{"formula": "Nd4N2Cl3", "sg": "P-3m1", "case": "(0001) slab", "xc": "r2SCAN+rVV10", "E_surf [J/m^2]": 0.12}
{"formula": "Ca2MgIrO6", "sg": "P21/c", "case": "(10-1) surface", "xc": "r2SCAN meta-GGA", "E_surf [J/m^2]": 1.36}